DFT results

At the Boltzmann equation in PET-MAD, on a structure that the potential relaxed and DFT didn't level, Hf₄O₁₂PbSr₃ [Pm] (temperature: 300) shows a mean lattice thermal conductivity at 300 K by the Boltzmann equation in a learned potential of 2.13 W/(m K), a lattice thermal conductivity in its best direction at 300 K by the Boltzmann equation in a learned potential of 2.34 W/(m K), a lattice thermal conductivity in its worst direction at 300 K by the Boltzmann equation in a learned potential of 1.87 W/(m K), a ratio of the best direction's lattice thermal conductivity to the worst's at 300 K by the Boltzmann equation in a learned potential of 1.25, a mean lattice thermal conductivity with one isotope of each element at 300 K by the Boltzmann equation in a learned potential of 2.14 W/(m K) and a mean width of the phonons, as a share of their frequency, at 300 K by the Boltzmann equation in a learned potential of 3.95 %.